DFT results

With optB88-vdW on rev-vdW-DF2 geometries, we obtain for an ordered monolayer of the amine C12H27N (R-NH2 → RNH2*, R = dodecyl) on clean Co(0001) (Γ = 4.76 molecules nm⁻², 1/cell) (remark: not checked against measurements; uncertain by about 0.2 μB) a ΔM_spin of the FM slab upon adsorption of -0.3 μB per molecule.